First-principles data

Calculations on hydrolytic Ge–N bond scission by H2O in aqueous solution (oxidised germanium nitride surface modelled as a Ge(OH)$_{3}$-NH$_{2}$ cluster) (associative pathway in pure water, 3 extra explicit H2O) with B3LYP-D4/C-PCM (remark: this method missed its lab check) yield a ΔG at 25 °C from the lower to the upper of the two points defining the ωB97M-V barrier of 36.7 kJ/mol. With r²SCAN, we obtain for an In atom (bonded to 6 O at 2.06 to 2.37 Å) in amorphous oxide with a metal composition of In:Ga:Zn = 5:1:3 (quenched sample no. 3, free of defects) (remark: such values missed their lab check, which had only other elements; a learned potential made the glass) a C_Q (e²qQ/h) of ¹¹⁵In of 241 MHz and a quadrupolar asymmetry parameter η$_{Q}$ of 0.57.